Computed values

crystal	symmetry	functional	volumetric mass density [g/cm3]	energy relative to competing phases [meV per atom]
TbH₂Br	R3̄m	r2SCAN+rVV10	6.36	-18